Calculations on a Cl atom (bonded to Mo) of intact adsorbed MoO2Cl2 on bare hexagonal La2O3(0001) surface (coverage 0.83 per nm²) with r2SCAN+rVV10 yield a length of the Cl–Mo bond of 2.31 Å and a height along the surface normal, measured from the adsorbate-free slab's topmost heavy atom of 4.4 Å.